Calculated properties

r2SCAN+rVV10 gives BaSb (space group P-6m2) an elastic stiffness C11 of 55.5 GPa, an elastic stiffness C12 of 31.4 GPa, an elastic stiffness C13 of 13.2 GPa, an elastic stiffness C33 of 48.1 GPa and an elastic stiffness C44 of 18.8 GPa.